Computed values

r2SCAN molecular dynamics run on HfO2, recoiling O atom, monoclinic baddeleyite structure, axes a < b < c, β = 99°, bonded to 3 Hf, 192-atom cell at 0 K, kicked along [-0.48 0.21 1], 46° from pointing at a bonded neighbour, on a line that passes 1.1 Å from the O atom 2.5 Å ahead finished: greatest distance of the primary recoil atom from its original site for an initial kinetic energy of 11.9 eV = 2.02 Å, greatest distance of the primary recoil atom from its original site for an initial kinetic energy of 14.3 eV = 2.16 Å, greatest distance of the primary recoil atom from its original site for an initial kinetic energy of 17.2 eV = 2.24 Å, greatest distance of the primary recoil atom from its original site for an initial kinetic energy of 20.6 eV = 2.29 Å, greatest distance of the primary recoil atom from its original site for an initial kinetic energy of 24.8 eV = 2.34 Å, greatest distance of the primary recoil atom from its original site for an initial kinetic energy of 29.7 eV = 2.40 Å